Computed values

| Compound | Space group | Theory | Calculated band gap [eV] | measured |
|---|---|---|---|---|
| body-centered tetragonal NbO2 | I41/a | B1WC | 1.51 | band gap = 0.88 eV |